Simulation summary

r²SCAN+rVV10 run on ScNbNi2Sn2 in R3m, No. 160 finished: LTC in the direction of easiest heat flow at 300 K from the phonon Boltzmann equation at the r2SCAN level = 13.11 W m-1 K-1
r²SCAN+rVV10 run on TmBi2O4Cl in P4/mmm, No. 123 finished: shear elastic modulus = 47 GPa, Young's modulus E = 120 GPa